{"compound": "TiCoPdAl", "space_group": "F-43m", "method": "r2SCAN+rVV10", "volume [Å³/atom]": 13.8}
{"compound": "baddeleyite-type hafnia", "method": "the Bethe-Salpeter equation (on r2SCAN's bands)", "binding energy of the lowest singlet exciton by the Bethe-Salpeter equation [eV]": 0.596, "height of the first bright exciton above the lowest singlet [meV]": 0.000, "separation of the lowest singlet from the first that isn't dark [meV]": 0.000, "total oscillator strength of the first bright exciton [per nm³]": 1.02, "best-polarised oscillator strength of the first bright exciton [per nm³]": 3.1, "height of the lowest singlet exciton above the lowest triplet [meV]": 46.5}